First-principles data

r²SCAN+rVV10 predicts that BaPt2Sb2 (barium platinum antimonide) in C2/m, No. 12 has a main component V_zz of the EFG tensor at Ba of -8.39 ×10²¹ V/m², a Ba quadrupolar asymmetry parameter η_Q of 0.51, an abs(C_Q) for Ba of 47.9 MHz, a highest-frequency Ba NQR line of 25.0 MHz, a main component V_zz of the EFG tensor at Sb of 22.5 ×10²¹ V/m² and a Sb quadrupolar asymmetry parameter η_Q of 0.39. r²SCAN+rVV10 gives C14H7N4O12Rb in P-1, No. 2 a main component V_zz of the EFG tensor at Rb of 3.61 ×10²¹ V/m², a Rb quadrupolar asymmetry parameter η_Q of 0.44, an abs(C_Q) for Rb of 11.6 MHz and a highest-frequency Rb NQR line of 6.01 MHz.